low-density a-InGaZnO4 model with ρ = 4.75 g·cm⁻³, O atom (neighbours Ga at 1.83 Å (which has 4 O), Zn at 2.03 Å (4 O), In at 2.17 Å (5 O)), defect-free, quenched sample 7 by DFT (r2SCAN) (remark: not checked against measurements; a learned potential made the glass) => initial-state chemical shift of the O 1s binding energy from its mean in the defect-free film 0.21 eV